Compound  System  Method  Remark  Oxygen-17 quadrupolar coupling C_Q [MHz]  Asymmetry parameter η of the electric field gradient tensor
InGaZnO₄ with an amorphous structure  O atom (bonded to 1 In and 2 Ga; 2.43 Å from the defect) at an O vacancy (charge +2; the missing O was bonded to 3 In and 1 Ga; nearest metals Ga at 2.1 Å, In at 2.3 Å, In at 2.4 Å, In at 2.5 Å and Zn at 3.1 Å)  DFT (r2SCAN)  such values missed their lab check; a learned potential made the glass; includes a lasting rearrangement of the glass  6.96  0.38